Crystal; System; Theory; Remark; Result
thermal ALD of NiSi on Ni/Si-terminated NiSi(010) (axes b < a < c) from Ni(acac)2, then Si2H6; doses: 10 Pa for 2 s then 100 Pa for 10 s, with 5 s purges, acac: acetylacetonate; a mean-field microkinetic model on RPBE//rev-vdW-DF2 (worse than guessing on published processes); "this model missed its lab check; may include a sideways shift of the top layer, which this method favours; the precursor already loosens a ligand as it lands; the model has no sink for the precursor's carbon, so any that stays limits growth; saturation is unsure, as dense layers rebuild the surface; no growth of NiSi, with solid SiO2 favoured; that may be false, as this functional puts deposition too far uphill"; "net Ni growth per cycle (200 °C) 0.00 atoms/nm²; net Si growth per cycle (200 °C) 0.00 atoms/nm²; net Ni growth per cycle (300 °C) 0.00 atoms/nm²; net Si growth per cycle (300 °C) 0.00 atoms/nm²; net Ni growth per cycle (400 °C) 0.00 atoms/nm²; net Si growth per cycle (400 °C) 0.00 atoms/nm²"
thermal ALD of Ni on Ni(111) with an Ni(iPr-dad)2 pulse, a HI pulse and a final H2 pulse per cycle; doses: 10 Pa for 2 s then 100 Pa for 10 s then 100 Pa for 10 s, with 5 s purges, iPr-dad: 1,4-diisopropyl-1,4-diazabutadiene; a mean-field microkinetic model on r²SCAN+rVV10//rev-vdW-DF2 (worse than guessing on published processes); "this model missed its lab check; the model has no sink for the precursor's carbon, so any that stays limits growth; etching; that may be false, as this functional puts deposition too far uphill"; net Ni growth per cycle (400 °C) -2.1 atoms/nm²